First-principles data

| compound | space group | system | theory | magnitude of the RPA energy difference from the ZrBeSi-type phase [meV/atom] |
|---|---|---|---|---|
| NaSrSb | F-43m | type: ZrBeSi | derived from the RPA on a second structure type (on r2SCAN's orbitals) | 14 |
| NaCaSb | P-62m | - | derived from the RPA on a second structure type (on r2SCAN's orbitals) | 7 |